At the PBEsol level, the (110) surface of MgSc2Hf (P4/mmm) (11.3 Å film) shows a density of states within about 0.2 eV of the Fermi level of 1.426 states/eV per atom. At the HSEsol level, Rh2NiAl4 (R-3m) shows a density of states within about 0.2 eV of the Fermi level of 0.227 states/eV per atom. At the HSE06 level, the (100) face of FeCo5Ni2 (I4/mmm) (6.9 Å film) (remark: doubtful: the cells may be in different spin or electronic states, so their differences needn't come from the stated change) shows a density of states within about 0.2 eV of the Fermi level of 0.263 states/eV per atom and a spin polarisation near the Fermi level of -13.44 %. At the HSE06 level, the (11-20) surface of CoNi5 (P-6m2) (6.1 Å film) (remark: doubtful: the run may have ended in a false, metastable or unconverged electronic or spin state) shows a density of states within about 0.2 eV of the Fermi level of 0.271 states/eV per atom, a spin polarisation near the Fermi level of -7.38 % and a largest spin moment on one atom of 2.150 μB. According to LDA, Au2Ga2Sb (P63/mmc) has a density of states within about 0.2 eV of the Fermi level of 0.332 states/eV per atom. According to HSE06+D3(BJ), a sheet of PtV2Te6 (C2/m) (2 layers) has a density of states within about 0.2 eV of the Fermi level of 0.254 states/eV per atom, a spin polarisation near the Fermi level of 9.36 % and a largest spin moment on one atom of 1.925 μB. At the PBEsol level, the (110) face of Mn2NiAl3 (P4/mmm) (7.8 Å film) shows a density of states within about 0.2 eV of the Fermi level of 0.627 states/eV per atom, a spin polarisation near the Fermi level of -13.91 % and a largest spin moment on one atom of 2.713 μB. At the optPBE-vdW level, the (110) face of Ni3AuZn2 (P4/mmm) (7.9 Å film) shows a density of states within about 0.2 eV of the Fermi level of 0.518 states/eV per atom. According to r²SCAN+D3(BJ), the (100) surface of TiTaCu (P4/nmm) (8.0 Å film) has a density of states within about 0.2 eV of the Fermi level of 0.860 states/eV per atom. At the HSE06 level, SrTiSn3 (P63/mmc) shows a density of states within about 0.2 eV of the Fermi level of 0.407 states/eV per atom. According to HSE06, the (010) surface of Ti3Ru3Ni2Al2 (Amm2) (4.1 Å film) has a density of states within about 0.2 eV of the Fermi level of 0.491 states/eV per atom. According to LDA, the (100) face of SrCd2Ge2 (I4/mmm) (8.9 Å film) has a density of states within about 0.2 eV of the Fermi level of 0.470 states/eV per atom. According to HSE06, the (100) face of CaAg2GaS4 (I-42m) (16.9 Å film) has a density of states within about 0.2 eV of the Fermi level of 0.257 states/eV per atom. According to r2SCAN, the (110) face of L21 HfNi2Al (6.4 Å film) has a density of states within about 0.2 eV of the Fermi level of 0.509 states/eV per atom. At the SCAN+rVV10 level, the (110) surface of RuPdP (F-43m) (9.8 Å film) shows a density of states within about 0.2 eV of the Fermi level of 0.494 states/eV per atom. According to HISS, YbCuSb2 (P4/nmm) has a density of states within about 0.2 eV of the Fermi level of 0.348 states/eV per atom. At the HSE06+D3(BJ) level, Ta2NiS4 (P-3m1) shows a density of states within about 0.2 eV of the Fermi level of 0.186 states/eV per atom, a spin polarisation near the Fermi level of -30.83 % and a largest spin moment on one atom of 1.258 μB. At the PBEsol level, the (100) face of PtPd5 (C2/m) (6.7 Å film) shows a density of states within about 0.2 eV of the Fermi level of 2.341 states/eV per atom. According to PBEsol, the (010) face of Nb2WRuO8 (Cmmm) (3.4 Å film) (remark: doubtful: a missing or small moment may come from starting with too little spin, or none) has a density of states within about 0.2 eV of the Fermi level of 0.984 states/eV per atom. At the rev-vdW-DF2 level, a nanosheet of TiSnTaS6 (Cm) (1 layer) shows a density of states within about 0.2 eV of the Fermi level of 0.299 states/eV per atom. According to r2SCAN, the (100) face of HfPt7 (I4/mmm) (3.9 Å film) has a density of states within about 0.2 eV of the Fermi level of 1.137 states/eV per atom. At the PBEsol level, the (10-10) surface of Ta3V3Rh2 (R32) (8.0 Å film) shows a density of states within about 0.2 eV of the Fermi level of 1.220 states/eV per atom. According to r²SCAN-L, Ta2MoN3 (P-62m) has a density of states within about 0.2 eV of the Fermi level of 0.662 states/eV per atom. At the PBEsol level, the (010) surface of Ta5Mo3 (C2/m) (6.4 Å film) shows a density of states within about 0.2 eV of the Fermi level of 1.229 states/eV per atom. According to r²SCAN+SOC, the (100) face of Ta4Rh5 (I4/mmm) (16.8 Å film) has a density of states within about 0.2 eV of the Fermi level of 0.763 states/eV per atom. At the PBEsol level, the (11-20) face of Hf2GeN (P63/mmc) (6.4 Å film) (remark: doubtful) shows a density of states within about 0.2 eV of the Fermi level of 0.613 states/eV per atom. At the rev-vdW-DF2 level, the (10-10) face of Y3Ag2Al (P-3m1) (4.4 Å film) shows a density of states within about 0.2 eV of the Fermi level of 1.210 states/eV per atom. At the MS2 level, BaMgAuGa2 (Imm2) shows a density of states within about 0.2 eV of the Fermi level of 0.486 states/eV per atom. According to PBEsol, the (010) surface of Mn2Co3Si (Cmmm) (6.0 Å film) has a density of states within about 0.2 eV of the Fermi level of 0.913 states/eV per atom, a spin polarisation near the Fermi level of 16.76 % and a largest spin moment on one atom of 3.378 μB. At the HSE06 level, the (110) face of rock salt scandium monoselenide (9.5 Å film) shows a density of states within about 0.2 eV of the Fermi level of 0.462 states/eV per atom. At the sX-LDA level, L12 YPd3 (Pm-3m) shows a density of states within about 0.2 eV of the Fermi level of 0.209 states/eV per atom and a mean Fermi velocity of 9.347 10⁵ m/s. At the PBEsol level, a thin film exposing the (10-11) face of Co2PdNi2 (about 9 Å thick (on the ordered crystal's own axes), with Ru for the outermost Pd) shows a density of states within about 0.2 eV of the Fermi level of 1.298 states/eV per atom, a spin polarisation near the Fermi level of -58.15 % and a largest spin moment on one atom of 1.909 μB.